DFT results

PbTe (lead monotelluride) (space group P6$_{3}$/mmc), under uniaxial strain of +0.8% in the [11$\bar{2}$0] direction
functional: GFN1-xTB (tight binding)
lowest optical-branch frequency at the BZ center (negative for an imaginary mode): 57.78 cm^-1

Hg$_{2}$Zn$_{3}$S$_{2}$Te$_{3}$ (space group R3m), +0.5% equibiaxial strain in (10$\bar{1}$0)
functional: PBEsol
strain-induced change in total energy: 0.296 meV atom⁻¹
direction-averaged in-plane stress σ$_{ip}$ (positive for tension): 0.379 GPa

antiperovskite Ni$_{3}$ZnC, +0.8% equibiaxial strain in (001)
functional: r2SCAN-L
volume: 10.7 Å³/atom

4H hexagonal metallic silver, (0001)-plane biaxial strain: +2%, cell clamped out of plane
functional: EAM (force field)
lowest optical-branch frequency at the BZ center (negative for an imaginary mode): 52.90 cm^-1

CsCdInBr$_{2}$Cl$_{4}$ (space group C2)
functional: HSE06
calculated E$_{g}$^dir: 4.543 eV

RhTaO$_{4}$ (space group I4$_{1}$md)
functional: HSE06
calculated E$_{gap}$: 2.74 eV

InScO$_{2}$ (space group R$\bar{3}$m)
functional: r2SCAN
volume: 15.3 Å³/atom

PtS (platinous sulfide) (space group P4$_{2}$/mmc)
functional: r2SCAN
ΔH$_{f}$: -0.55 eV per atom
observed: formation enthalpy = -82.43 kJ/mol, or -0.42714 eV/atom (cooperite, 298.15 K)

Mo3WN4 (space group P-6m2)
functional: r2SCAN
volume: 10.1 Å³/atom

V7Cr (space group P-4m2)
functional: HSE06
volume: 13.0 Å³/atom

BaMg3C4N8 (space group R-3m)
functional: TM
remark: doubtful: the cell and its end members may not have kept one structure
energy of mixing ΔE$_{mix}$ (reference states: MgCN$_{2}$ and BaCN$_{2}$, both in space group R$\bar{3}$m): 108.8 meV atom⁻¹

Al$_{7}$PAs$_{4}$Sb$_{2}$ (space group R3m)
functional: PBEsol
compression modulus: 67 GPa